First-principles data

Compound, Case, Method, Remark, "Hf 4f7/2 core-level binding energy (CLBE, from the surface's pre-adsorption vacuum level, aligned to one measured peak) [eV]"
clean (001) face of HfO2 in the monoclinic phase, "surface Hf atom (bonded to 4 O, and to 2 F of the adsorbate; 0.8 Å below the adsorbate-free surface's top heavy atom) beside reacted BF3 (split into BF2 (on Hf and O) and F (on Hf)), areal coverage of 0.95 per square nanometer", HSE06 ΔSCF on r²SCAN+rVV10 geometries, "its lab check passed, but had no case like this; the surface is metastable, as it has a lower form; its calibration, in a metal, may not carry over; other products may be lower; less sure for a transition metal in a compound", 22.39